Calculated properties

[DFT-PBEsol] monoclinic ordered PbSe0.75Te0.25 (space group #12), (100) plane strained biaxially by +0.75% (remark: doubtful: the gap is so narrow that the bands may be inverted): mean electron effective mass = 0.11 m_e
[PET-MAD-S 1.6 (machine-learned potential)] cubic lithia (Li2O) (space group #225), +3.6% (110) biaxial strain, out-of-plane dimension fixed: lowest optical phonon at the zone centre (negative if imaginary) = 369.4 cm⁻¹
[revTPSS] V2GeSn (space group P3m1): density of states within about 0.2 eV of the Fermi level = 1.055 states/eV per atom, mean Fermi velocity = 3.102 10⁵ m/s
[rSCAN] tetragonal ordered Ge0.75Sn0.25 (space group #115), (100) plane strained biaxially by +1%: density of states within about 0.2 eV of the Fermi level = 0.035 states/eV per atom, energy relative to the unstrained cell = 2.158 meV/atom, mean in-plane stress, positive in tension = 1.333 GPa
[DFT-PBE] cubic PbMoO3, pressurized to 4 GPa (remark: without LO-TO splitting): highest zone-center phonon frequency = 578 cm-1
[MACE-MPA-0 (machine-learned potential)] monoclinic Sn3GeSi2N8 (space group #6): bulk modulus = 130 GPa
[PET-OMat-S (machine-learned potential)] Nb2CS2, 2D form, uniaxially strained by +1% along a shortest lattice vector: energy relative to the unstrained cell = 1.041 meV/atom, uniaxial stress, positive in tension = 1.777 N/m
[PBE+U] monoclinic barium cobalt tantalate (Ba3CoTa2O9) (space group #12): lattice constant a = 10.09 Å, lattice constant b = 5.818 Å, lattice constant c = 7.160 Å, β of the conventional cell = 90.10 °
[PET-OMat-S (machine-learned potential)] dyscrasite (Ag3Sb) (space group #25): lowest optical phonon at the zone centre (negative if imaginary) = 47.37 cm⁻¹
[LAK] RuBi2 (space group Pnnm), on the lattice of RuSb2 (remark: doubtful: so small a gap may close between the k-points): calculated band gap = 0.05 eV
[TPSS] orthorhombic Ba3ZrNb2O9 (space group #65): density of states within about 0.4 eV of the Fermi level = 0.203 states/eV per atom
[DFT-PBE] GaAl2N3 (space group Pm), +0.5% uniaxial strain along [010]: hole mass (harmonic mean over directions) = 0.611 m_e, energy relative to the unstrained cell = 0.237 meV/atom, uniaxial stress, positive in tension = 1.462 GPa
[PW91] GeSe, sheet, +0.8% biaxial strain in its plane: energy relative to the unstrained cell = 0.648 meV/atom, mean in-plane stress, positive in tension = 0.410 N/m
[DFT-PBE] trigonal In3ScAl2N6 (space group #157), -2.4% [11-20] uniaxial strain (remark: doubtful): mean electronic relative permittivity = 6.470, long-wavelength refractive index (mean over directions) = 2.544
[SCAN] tetragonal ordered AlAs0.5P0.5 (space group #115): volume = 21.6 Å³/atom
[SevenNet-0 (machine-learned potential)] hexagonal InCu2Sb (space group #187): lowest optical phonon at the zone centre (negative if imaginary) = 76.12 cm⁻¹